Simulation summary

Within r2SCAN, orthorhombic ZrGe₂ (Fddd, No. 70) is found to have a resistivity times mean free path of 13.8 10⁻¹⁶ Ω m², a resistivity times mean free path, along the best axis of 11.8 10⁻¹⁶ Ω m², a resistivity times mean free path, along the worst axis of 15.8 10⁻¹⁶ Ω m² and a spin polarisation of the current, negative for the minority spin of 0.00 %.
rhombohedral Au₃Ti₆N₄ (R3m, No. 160) was studied in r2SCAN, where its resistivity times mean free path equals 28.8 10⁻¹⁶ Ω m², its resistivity times mean free path, along the best axis equals 20.4 10⁻¹⁶ Ω m², its resistivity times mean free path, along the worst axis equals 163.4 10⁻¹⁶ Ω m² and its spin polarisation of the current, negative for the minority spin equals 0.00 %.
Ta32Se5S8 (C2/m) was studied in r²SCAN+rVV10, where its resistivity times mean free path equals 29.5 10⁻¹⁶ Ω m², its resistivity times mean free path, along the best axis equals 18.3 10⁻¹⁶ Ω m², its resistivity times mean free path, along the worst axis equals 52.4 10⁻¹⁶ Ω m² and its spin polarisation of the current, negative for the minority spin equals 0.00 %.
rhombohedral Sn₄SbTe₂ (R3̄m, No. 166) was studied in r2SCAN, where its resistivity times mean free path equals 75.8 10⁻¹⁶ Ω m², its resistivity times mean free path, along the best axis equals 59.6 10⁻¹⁶ Ω m², its resistivity times mean free path, along the worst axis equals 166.0 10⁻¹⁶ Ω m² and its spin polarisation of the current, negative for the minority spin equals 0.00 %.
Ba2HfTaO6 (Fm-3m) was studied in r2SCAN, where its resistivity times mean free path equals 21.7 10⁻¹⁶ Ω m², its resistivity times mean free path, along the best axis equals 21.7 10⁻¹⁶ Ω m², its resistivity times mean free path, along the worst axis equals 21.7 10⁻¹⁶ Ω m² and its spin polarisation of the current, negative for the minority spin equals 0.00 %.
hexagonal Mn₅Ge₃ (P6₃/mcm, No. 193) was studied in r2SCAN, where its resistivity times mean free path equals 21.9 10⁻¹⁶ Ω m², its resistivity times mean free path, along the best axis equals 16.9 10⁻¹⁶ Ω m², its resistivity times mean free path, along the worst axis equals 25.7 10⁻¹⁶ Ω m² and its spin polarisation of the current, negative for the minority spin equals 46 %.